{"compound": "Zr3S2Se4", "space_group": "R3, rhombohedral", "method": "PBE+D3(BJ)", "cell length a [Å]": 6.413, "c-axis lattice parameter [Å]": 17.87}
{"compound": "SnWS2Te2", "space_group": "P3m1", "method": "rVV10", "cell length a [Å]": 3.473, "c-axis lattice parameter [Å]": 14.98, "ρ [g/cc]": 6.596, "nearest-neighbor distance averaged over all atoms [Å]": 2.720, "mean separation ⟨d⟩ between tellurium and its 3 closest neighbors [Å]": 3.128}